Computed values

substitutional Cl on Ni sites at the (101) twin boundary of MnP-type NiSi, replacing Ni at the most open boundary site, coverage of one solute atom per 1.01 nm² / r2SCAN (remark: not checked against measurements; the solute relaxes over 1 Å off that site) / energy of the segregated solute minus that of the solute on a substitutional site in bulk NiSi -2.90 eV